DFT results

(111)-oriented face-centered cubic palladium surface, thickness t = 15.9 Å by PET-OMat-S (machine-learned potential) => surface energy γ 1.26 J/m² [experiment: Pd (fcc, Fm-3m): mean surface energy 2.1 J/m²]
(11-20)-oriented InAuTe2 surface (R3m, no. 160), thickness t = 9.3 Å by PET-OMAD-S (machine-learned potential) => surface energy γ 0.16 J/m²
(100)-oriented ordered Ge0.5Si0.5O2 surface (Pmn21, no. 31), thickness t = 7.0 Å by SevenNet-0+D3(BJ) (machine-learned potential) => surface energy γ 2.47 J/m²
(100)-oriented PdPtGe2 surface (Pmn21, no. 31), thickness t = 7.3 Å by DFT-PBE (remark: doubtful: it includes the strain energy of another functional's geometry) => surface energy γ 1.23 J/m²
(100)-oriented ordered InP0.8As0.2 surface (I-4m2, no. 119), thickness t = 6.4 Å by revPBE+D3(BJ) (remark: doubtful: it includes the strain energy of another functional's geometry) => surface energy γ 0.88 J/m²
NbTa (Cmmm), (100) surface, 4.9 Å film by DFT-PBEsol => surface energy γ 2.61 J/m²
FePtSi2 (P21), (001) surface, 14.1 Å film by SCAN (remark: doubtful: it includes the strain energy of another functional's geometry) => surface energy γ 1.76 J/m²
LaNi2P2 (I4/mmm), (100) surface, 4.0 Å film by DFT (LDA) => surface energy γ 1.61 J/m²
(100)-oriented ZrCs2PAs surface (Immm, no. 71), thickness t = 5.2 Å by PET-OMat-S (machine-learned potential) => surface energy γ 0.18 J/m²
(001)-oriented titanium dioxide-B surface, thickness t = 6.3 Å by SevenNet-l3i5 (machine-learned potential) => surface energy γ 0.41 J/m² [experiment: TiO2 (rutile, P42/mnm): mean surface energy 2.2 J/m² (surface enthalpy)]
(10-10)-oriented YLa surface (R-3m, no. 166), thickness t = 6.4 Å by PET-OMat-S (machine-learned potential) => surface energy γ 0.77 J/m²
(11-20)-oriented ordered AlAs0.5Sb0.5 surface (R3m, no. 160), thickness t = 8.4 Å by DFT-PBEsol => surface energy γ 0.63 J/m²